First-principles data

With LDA, we obtain for α-quartz-type carbon dioxide (under 9 GPa) a calculated smallest direct gap of 6.585 eV. Calculations on orthorhombic HgB2CGe (Pmn21) with PBE (remark: doubtful: it includes the strain energy of another functional's geometry) yield a formation energy of 0.53 eV per atom. Calculations on monoclinic V3In3N8 (Pm) (ε_biax = +2.4% in the (001) plane) with PBE yield a calculated smallest direct gap of 1.220 eV. Calculations on tetragonal Sn5MgAs4 (P-42m) with PBE yield a volume of 30.5 Å³ per atom. With PW91, we obtain for Fe2Cu2InAl (P-6m2) (at 2.5 GPa) a net magnetic moment of 0.74 μB per atom. Measurements on W (Im-3m) find a C44 of 160.83 GPa (cubic, single crystal, 297 K), a Poisson's ratio of 0.28 (bcc), a longitudinal speed of sound of 5410 m/s, a transverse speed of sound of 2887 m/s (293 K, annealed) and a Debye temperature of 310 K (approximate value). With LAK, we obtain for W (tungsten) an elastic constant C44 of 139.4 GPa, a Poisson's ratio (Hill average) of 0.287, a longitudinal speed of sound in a polycrystal of 5.192 km/s, a transverse speed of sound in a polycrystal of 2.836 km/s and an elastic Debye temperature of 372.4 K. With PET-OMat-S (machine-learned potential), we obtain for tetragonal Sn2Ag3Ni3 (P-4m2) a bulk modulus of 114 GPa. With PBEsol, we obtain for a sheet of GeSb2SeTe3 (+1% uniaxial strain along a shortest lattice vector) (remark: doubtful) an ionization potential of 4.99 eV.